First-principles data

- amorphous GaZnO_x (Ga/Zn = 1/1), Ga atom (bonded to 4 O; 3.53 Å from the defect) at an O vacancy holding one H (charge +1; as H on metal; the missing O was bonded to 2 Ga and 1 Zn; nearest metals Ga at 1.8 Å, Zn at 2.0 Å, Ga at 3.1 Å, Ga at 3.5 Å and Zn at 3.6 Å): DFT-r2SCAN (remark: such values missed their lab check; a learned potential made the glass; the sign means little, as η is near 1) ⁷¹Ga quadrupolar coupling constant C_Q -8.0 MHz, quadrupolar asymmetry parameter η_Q 0.98